Simulation summary

tetragonal SnZn<sub>2</sub>Zr<sub>2</sub> (P4/m, no. 83) was studied in r2SCAN, where its calculated density equals 7.45 g/cm³, its signed distance to the hull of all other phases (positive above) equals 142 meV atom⁻¹, its E<sub>coh</sub> equals 3.86 eV atom⁻¹ and its density of states at the Fermi level equals 0.62 per eV per atom.

monoclinic Fe<sub>2</sub>SrO<sub>4</sub> (P2<sub>1</sub>, no. 4) was studied in r²SCAN+U, where its calculated density equals 4.20 g/cm³ and its signed distance to the hull of all other phases (positive above) equals 8 meV atom⁻¹.

MnCoAl2 (P4/mmm) was studied in r2SCAN, where its calculated density equals 5.63 g/cm³, its signed distance to the hull of all other phases (positive above) equals 20 meV atom⁻¹, its E<sub>coh</sub> equals 4.19 eV atom⁻¹ and its density of states at the Fermi level equals 0.33 per eV per atom.

triclinic Fe<sub>2</sub>(S<sub>2</sub>)(SO<sub>4</sub>)<sub>2</sub>·22H<sub>2</sub>O (P-1, no. 2) was studied in r²SCAN+rVV10, where its calculated density equals 1.84 g/cm³, its signed distance to the hull of all other phases (positive above) equals 27 meV atom⁻¹ and its E<sub>coh</sub> equals 3.72 eV atom⁻¹.

Within r2SCAN, monoclinic TlGeSe<sub>3</sub> (Cc, no. 9) is found to have a calculated density of 5.66 g/cm³, a signed distance to the hull of all other phases (positive above) of 5 meV atom⁻¹ and an E<sub>coh</sub> of 3.08 eV atom⁻¹.

Nb2SeO6 (P2) was studied in r²SCAN+rVV10, where its calculated density equals 4.83 g/cm³, its signed distance to the hull of all other phases (positive above) equals 33 meV atom⁻¹, its E<sub>coh</sub> equals 6.08 eV atom⁻¹ and its density of states at the Fermi level equals 0.02 per eV per atom.

Pt2TiSiS6 (P2/m) was studied in r²SCAN+rVV10, where its calculated density equals 4.93 g/cm³, its signed distance to the hull of all other phases (positive above) equals 68 meV atom⁻¹, its E<sub>coh</sub> equals 4.86 eV atom⁻¹ and its density of states at the Fermi level equals 0.10 per eV per atom.

tetragonal AuNi<sub>2</sub>Fe (I4/mmm, no. 139) was studied in r2SCAN, where its calculated density equals 12.08 g/cm³, its signed distance to the hull of all other phases (positive above) equals 28 meV atom⁻¹, its E<sub>coh</sub> equals 4.41 eV atom⁻¹ and its density of states at the Fermi level equals 0.52 per eV per atom.

Within r²SCAN+rVV10, Y5C2As4 (C2/m) is found to have a calculated density of 5.35 g/cm³, a signed distance to the hull of all other phases (positive above) of 59 meV atom⁻¹, an E<sub>coh</sub> of 5.88 eV atom⁻¹ and a density of states at the Fermi level of 0.18 per eV per atom.

tetragonal VNbSr<sub>2</sub>O<sub>6</sub> (I4<sub>1</sub>/amd, no. 141) was studied in r2SCAN, where its calculated density equals 5.54 g/cm³, its signed distance to the hull of all other phases (positive above) equals 15 meV atom⁻¹ and its E<sub>coh</sub> equals 6.30 eV atom⁻¹.

tetragonal LaF (P4<sub>2</sub>/m, no. 84) was studied in r2SCAN, where its calculated density equals 5.89 g/cm³, its signed distance to the hull of all other phases (positive above) equals 301 meV atom⁻¹, its E<sub>coh</sub> equals 5.11 eV atom⁻¹ and its density of states at the Fermi level equals 0.38 per eV per atom.

tetragonal Mn<sub>2</sub>LiO<sub>4</sub> (P-4m2, no. 115) was studied in r²SCAN+U, where its calculated density equals 4.24 g/cm³ and its signed distance to the hull of all other phases (positive above) equals 13 meV atom⁻¹. In the lab, Mn2LiO4 (spinel, Fd-3m) shows a density of 4.1 g/cm³.

Mg3O2 (P-3m1) was studied in r2SCAN, where its calculated density equals 2.98 g/cm³.

Within r²SCAN+rVV10, monoclinic CuCF<sub>6</sub> (C2/m, no. 12) is found to have a calculated density of 3.04 g/cm³, a signed distance to the hull of all other phases (positive above) of 69 meV atom⁻¹ and an E<sub>coh</sub> of 4.04 eV atom⁻¹.

Within r²SCAN+rVV10, monoclinic TaAuSe (P2<sub>1</sub>/m, no. 11) (spin-unpolarized) is found to have a calculated density of 12.78 g/cm³, an E<sub>coh</sub> of 5.42 eV atom⁻¹ and a density of states at the Fermi level of 0.472 per eV per atom.

hexagonal AlFeMn (P6<sub>3</sub>/mmc, no. 194) was studied in r2SCAN, where its calculated density equals 5.71 g/cm³, its signed distance to the hull of all other phases (positive above) equals 68 meV atom⁻¹, its E<sub>coh</sub> equals 3.99 eV atom⁻¹ and its density of states at the Fermi level equals 0.28 per eV per atom.

cubic SrHF (F-43m, no. 216) was studied in r2SCAN, where its calculated density equals 3.65 g/cm³ and its E<sub>coh</sub> equals 4.09 eV atom⁻¹.

Within r2SCAN, triclinic TiHfAg<sub>2</sub>O<sub>5</sub> (P-1, no. 2) is found to have a calculated density of 6.90 g/cm³, a signed distance to the hull of all other phases (positive above) of 71 meV atom⁻¹ and an E<sub>coh</sub> of 5.80 eV atom⁻¹.

Within r²SCAN+rVV10, monoclinic YSe<sub>2</sub> (P2<sub>1</sub>/c, no. 14) (spin-unpolarized) is found to have a calculated density of 5.96 g/cm³ and an E<sub>coh</sub> of 5.09 eV atom⁻¹.

Within r2SCAN, orthorhombic Zr<sub>6</sub>Si (Pbcm, no. 57) is found to have a calculated density of 6.23 g/cm³, a signed distance to the hull of all other phases (positive above) of 133 meV atom⁻¹, an E<sub>coh</sub> of 5.77 eV atom⁻¹ and a density of states at the Fermi level of 1.16 per eV per atom.

Within r2SCAN, monoclinic RuLu<sub>2</sub>O<sub>5</sub> (Cm, no. 8) is found to have a calculated density of 9.08 g/cm³, a signed distance to the hull of all other phases (positive above) of 111 meV atom⁻¹, an E<sub>coh</sub> of 6.40 eV atom⁻¹ and a density of states at the Fermi level of 0.19 per eV per atom.

Within r²SCAN+rVV10, orthorhombic Sn<sub>2</sub>Sc<sub>2</sub>O<sub>5</sub> (Pcca, no. 54) is found to have a calculated density of 5.08 g/cm³, a signed distance to the hull of all other phases (positive above) of 85 meV atom⁻¹ and an E<sub>coh</sub> of 6.03 eV atom⁻¹.

tetragonal Zn<sub>3</sub>V (P4/mmm, no. 123) was studied in r2SCAN, where its calculated density equals 7.38 g/cm³, its signed distance to the hull of all other phases (positive above) equals -17 meV atom⁻¹, its E<sub>coh</sub> equals 2.38 eV atom⁻¹ and its density of states at the Fermi level equals 0.40 per eV per atom.

Within revTPSS, orthorhombic Pt<sub>2</sub>YCa (Cmcm, no. 63) is found to have a calculated density of 9.64 g/cm³ and a density of states at the Fermi level of 0.50 per eV per atom.